{"formula": "Na₂SrAsF", "sg": "#123", "xc": "HSE", "density [g/cm³]": 3.561, "mean distance to the nearest neighbour [Å]": 2.527, "lattice constant a [Å]": 4.576, "lattice constant c [Å]": 5.067, "mean distance from the As site to its 12 nearest neighbours [Å]": 3.354}
{"formula": "LiLaO₂", "sg": "#166", "xc": "GGA-PBEsol", "computed band gap [eV]": 3.1}
{"formula": "Pt₅SnSi", "sg": "#123", "xc": "vdW-DF", "volume [Å³/atom]": 17}
{"formula": "In₂S (indium(I) sulfide)", "sg": "#63", "case": "-4.5% equibiaxial strain in (001)", "xc": "HSE", "lowest optical phonon at the zone centre (negative if imaginary) [cm⁻¹]": -62.41}